First-principles data

DFT-r2SCAN predicts that Ga7S10 (R32) has a largest Pockels coefficient of 0.65 pm/V, a largest n3r of 7.71 pm/V and a largest n3r over the permittivity along the field of 0.99 pm/V. r2SCAN and r2SCAN+rVV10 predicts that ordered Mg0.5Cd0.5Se (P-4m2) has a largest Pockels coefficient of 2.63 pm/V, a largest n3r of 30.9 pm/V and a largest n3r over the permittivity along the field of 3.85 pm/V. DFT-r2SCAN predicts that MgZn2O3 (Cc) has a largest Pockels coefficient of 2.47 pm/V, a largest n3r of 17.5 pm/V and a largest n3r over the permittivity along the field of 2.32 pm/V. r2SCAN and r2SCAN+rVV10 gives LiY(BH4)4 (lithium yttrium borohydride) (P-42m) a largest Pockels coefficient of 2.06 pm/V, a largest n3r of 8.11 pm/V and a largest n3r over the permittivity along the field of 1.94 pm/V. DFT-r2SCAN gives Li4Ga3Si3O12Cl (P-43n) a largest Pockels coefficient of 0.73 pm/V, a largest n3r of 2.93 pm/V, a largest n3r over the permittivity along the field of 0.54 pm/V and a refractive index of 1.586. DFT-r2SCAN gives stannite CuInSe4Zn2 a largest Pockels coefficient of 2.62 pm/V, a largest n3r of 61.2 pm/V and a largest n3r over the permittivity along the field of 5.48 pm/V. DFT-r2SCAN gives ordered Mg0.5Cd0.5GeP2 (I-4) a largest Pockels coefficient of 3.99 pm/V, a largest n3r of 117 pm/V and a largest n3r over the permittivity along the field of 9.91 pm/V. r2SCAN and r2SCAN+rVV10 gives ordered Mg0.5Zn0.5Se (Pmc21) a largest Pockels coefficient of 1.01 pm/V, a largest n3r of 12.0 pm/V and a largest n3r over the permittivity along the field of 1.48 pm/V. DFT-r2SCAN gives Cu2HfS4Zn (I-42m) a largest Pockels coefficient of 2.87 pm/V, a largest n3r of 59.2 pm/V and a largest n3r over the permittivity along the field of 5.80 pm/V. DFT-r2SCAN predicts that LaYO2(O2) (Cm) has a largest Pockels coefficient of 2.31 pm/V, a largest n3r of 20.7 pm/V and a largest n3r over the permittivity along the field of 1.51 pm/V. DFT-r2SCAN gives ordered MgSn0.5Si0.5P2 (I-4) a largest Pockels coefficient of 3.30 pm/V, a largest n3r of 74.1 pm/V and a largest n3r over the permittivity along the field of 7.08 pm/V. DFT-r2SCAN gives AgPSi (R3m) a largest Pockels coefficient of 0.72 pm/V, a largest n3r of 26.9 pm/V and a largest n3r over the permittivity along the field of 2.36 pm/V. DFT-r2SCAN gives GeIn7O8Rh (F-43m) a largest Pockels coefficient of 5.94 pm/V, a largest n3r of 104 pm/V, a largest n3r over the permittivity along the field of 6.28 pm/V and a refractive index of 2.593. r2SCAN and r2SCAN+rVV10 gives MgInGaSe4 (I-4) a largest Pockels coefficient of 3.90 pm/V, a largest n3r of 58.0 pm/V and a largest n3r over the permittivity along the field of 6.41 pm/V. DFT-r2SCAN gives AlCuGeS4 (I-4) a largest Pockels coefficient of 3.98 pm/V, a largest n3r of 60.7 pm/V and a largest n3r over the permittivity along the field of 7.56 pm/V. DFT-r2SCAN gives Ag2BeGeS4 (I-4) a largest Pockels coefficient of 4.21 pm/V, a largest n3r of 69.0 pm/V and a largest n3r over the permittivity along the field of 7.59 pm/V.